Simulation summary

Crystal; Space group; System; Functional; Remark; Result
In7N2P4As; No. 160; -1.5% axial strain in the [11-20] direction; PET-MAD-S 1.6 (machine-learned potential); -; lowest q = 0 optical phonon frequency ν_opt (minus sign if imaginary) 28.15 cm-1
LuVO4; P2/c; -; HSE; doubtful: it includes the strain energy of another functional's geometry; heat of formation -3.0 eV atom⁻¹
LuBa2AsO6; No. 225; -; r2SCAN-L; -; computed VBM–CBM gap 3.2 eV
ordered Al1.5Ga0.5CO; No. 42; -; AFQMC; -; cohesive energy 5.551 eV atom⁻¹
Al8CoTi2; No. 123; -; GGA-PBEsol; -; incompressibility 117 GPa
Ga2Si4O11; No. 2; -; r2SCAN+D3(BJ); without LO-TO splitting; maximum zone-center phonon frequency (no LO-TO splitting) 1114 cm-1
TiMoCN; No. 10; -; GGA-PBEsol; -; heat of formation -0.8 eV atom⁻¹
CaSnO3; R-3; +1% biaxial strain in the (0001) plane; GGA-PBEsol; without LO-TO splitting; maximum zone-center phonon frequency (no LO-TO splitting) 591 cm-1
Ga2Co; No. 123; -; r²SCAN; -; heat of formation -0.2 eV atom⁻¹
SrPb5Te6; C2/m; at 1.5 GPa; r²SCAN; -; lowest q = 0 optical phonon frequency ν_opt (minus sign if imaginary) 36.51 cm-1
CuTaHf2; No. 123; -; r²SCAN; -; atomic volume 19 Å³/atom
RbLi2YCl6; R-3; +5.4% shear strain between [0001] and [1-100]; HSE; -; "⟨dNN⟩ 2.613 Å; minimum distance from Cl to its nearest neighbors 2.528 Å; longest Cl bond length in the first coordination shell 2.723 Å"
ZnCoRuTa; No. 216; -; GGA-PBEsol; without LO-TO splitting; maximum zone-center phonon frequency (no LO-TO splitting) 238 cm-1
ordered Ti3In0.5Ga0.5; No. 187; -; r²SCAN; -; density of states N(E) averaged over approximately EF ± 0.2 eV 0.827 states/eV per atom
ordered Cs0.25K0.75H; No. 139; under 1.5 GPa pressure; LDA; -; computed smallest direct gap 2.062 eV
Co8SiGe; P4/m; -; HSE; -; magnetic moment 1.4 μ_B/atom